Computed values

r2SCAN+rVV10 run on 180° ferroelectric domain wall lying in the (10-10) plane of wurtzite Al0.926Zn0.037Ti0.037N, IDB* zigzag wall, one random alloy configuration, 216-site supercell finished: ⟨d(Al)⟩ in the domain interior = 1.891 Å, ⟨d(Zn)⟩ in the domain interior = 2.018 Å, ⟨d(Ti)⟩ in the domain interior = 1.919 Å, average bond length of Al at the domain wall = 1.885 Å, average bond length of Zn at the domain wall = 2.026 Å, average bond length of Ti at the domain wall = 1.915 Å
r2SCAN+rVV10 run on 180° ferroelectric domain wall lying in the (10-10) plane of wurtzite Al0.583Ga0.417N, IDB* zigzag wall, one random alloy configuration, 216-site supercell finished: ⟨d(Al)⟩ in the domain interior = 1.891 Å, ⟨d(Ga)⟩ in the domain interior = 1.943 Å, average bond length of Al at the domain wall = 1.886 Å, average bond length of Ga at the domain wall = 1.936 Å
r2SCAN+rVV10 run on 180° ferroelectric domain wall lying in the (10-10) plane of wurtzite Al0.833Zn0.083Ti0.083N, IDB* zigzag wall, one random alloy configuration, 216-site supercell finished: ⟨d(Al)⟩ in the domain interior = 1.893 Å, ⟨d(Zn)⟩ in the domain interior = 2.027 Å, ⟨d(Ti)⟩ in the domain interior = 1.923 Å, average bond length of Al at the domain wall = 1.888 Å, average bond length of Zn at the domain wall = 2.038 Å, average bond length of Ti at the domain wall = 1.924 Å
r2SCAN+rVV10 run on Al-doped rutile TiO2 with 2 Al replacing Ti and 1 O vacancy per 8 formula units, lowest arrangement found, (110) film strained 50% of the way to the lattice of MoO2, space group Cm (remark: not checked against measurements) finished: mean Al–X distance (X = bonded atom) = 1.869 Å, length of the shortest bond to any aluminum atom = 1.767 Å, Al effective coordination number = 5.2, largest Al displacement magnitude u_max from ideal positions = 0.27 Å, mean Ti–X distance (X = bonded atom) = 1.929 Å, length of the shortest bond to any titanium atom = 1.738 Å
r2SCAN+rVV10 run on perovskite cell of 8 SrTiO3 units with co-substitution of 2 Sr by La and 2 Ti by Al, one quasi-random cell, stress-free, space group Amm2 (remark: not checked against measurements) finished: mean Al–X distance (X = bonded atom) = 1.926 Å, length of the shortest bond to any aluminum atom = 1.919 Å, Al effective coordination number = 6, largest Al displacement magnitude u_max from ideal positions = 0.01 Å, largest O displacement magnitude u_max from ideal positions = 0.35 Å
r2SCAN+rVV10 run on the 180° domain wall on (10-10) in wurtzite Al0.750Gd0.250N, the zigzag inversion boundary IDB*, one random arrangement of 216 sites finished: ⟨d(Al)⟩ in the domain interior = 1.925 Å, ⟨d(Gd)⟩ in the domain interior = 2.285 Å, average bond length of Al at the domain wall = 1.914 Å, average bond length of Gd at the domain wall = 2.307 Å
r2SCAN+rVV10 run on the 180° domain wall on (10-10) in wurtzite Al0.750Y0.250N, the zigzag inversion boundary IDB*, one random arrangement of 216 sites finished: ⟨d(Al)⟩ in the domain interior = 1.922 Å, ⟨d(Y)⟩ in the domain interior = 2.255 Å, average bond length of Al at the domain wall = 1.912 Å, average bond length of Y at the domain wall = 2.277 Å
r2SCAN+rVV10 run on 180° ferroelectric domain wall lying in the (11-20) plane of wurtzite Al0.667Ga0.333N, armchair 180° wall, one random site decoration, 240 sites finished: ⟨d(Al)⟩ in the domain interior = 1.891 Å, ⟨d(Ga)⟩ in the domain interior = 1.941 Å, average bond length of Al at the domain wall = 1.884 Å, average bond length of Ga at the domain wall = 1.936 Å
r2SCAN+rVV10 run on 180° ferroelectric domain wall lying in the (11-20) plane of wurtzite AlN, armchair inversion domain boundary, +1% biaxial strain perpendicular to the c axis finished: ⟨d(Al)⟩ in the domain interior = 1.899 Å, average bond length of Al at the domain wall = 1.893 Å, mean Al bond length at the transition state for domain-wall motion = 1.904 Å
r2SCAN+rVV10 run on 180° ferroelectric domain wall lying in the (11-20) plane of wurtzite Al0.083Ga0.917N, armchair 180° wall, one random site decoration, 240 sites finished: ⟨d(Al)⟩ in the domain interior = 1.892 Å, ⟨d(Ga)⟩ in the domain interior = 1.944 Å, average bond length of Al at the domain wall = 1.885 Å, average bond length of Ga at the domain wall = 1.938 Å
r2SCAN+rVV10 run on rutile TiO2 with 2 Al for Ti and 1 O vacancy in 16 formula units, lowest arrangement found, (110) film at -2% biaxial strain, space group Fmm2 (remark: not checked against measurements; the rutile cell can't hold a distortion that may lower it; for one orientation of the dopants) finished: mean Al–X distance (X = bonded atom) = 1.878 Å, length of the shortest bond to any aluminum atom = 1.847 Å, Al effective coordination number = 5.9, largest Al displacement magnitude u_max from ideal positions = 0.06 Å, mean Ti–X distance (X = bonded atom) = 1.913 Å, length of the shortest bond to any titanium atom = 1.737 Å
r2SCAN+rVV10 run on rutile TiO2 supercell (8 formula units) with 1 Al substituting for Ti and 1 F for O, coherent (110) epitaxy on IrO2, most stable of the configurations tested, Cm (remark: not checked against measurements) finished: mean Al–X distance (X = bonded atom) = 1.922 Å, length of the shortest bond to any aluminum atom = 1.876 Å, Al effective coordination number = 5.9, largest Al displacement magnitude u_max from ideal positions = 0.03 Å, mean Ti–X distance (X = bonded atom) = 1.930 Å, length of the shortest bond to any titanium atom = 1.799 Å